formula; space group; system; functional; frequency of the softest of the zone-centre optic and cell-doubling modes from r2SCAN with van der Waals interactions [1/cm]
cubic Ag1 Au1 Cs2; Fm-3m; element: Ag; r²SCAN+rVV10; 10